Simulation summary

crystal	space group	case	theory	result
Mo2TaSi6	C2/m	(100)-oriented surface, 17.8 Å thick film	DFT-r2SCAN	surface formation energy 2.44 J/m²
Cu2Rh4Sc2B	I4/mmm	neutral scandium antisite on the copper site (Sc_Cu), 36 atoms per supercell	DFT-HSE06	mean density of states in a window of roughly ±0.4 eV centred on E_F 0.176 states/eV per atom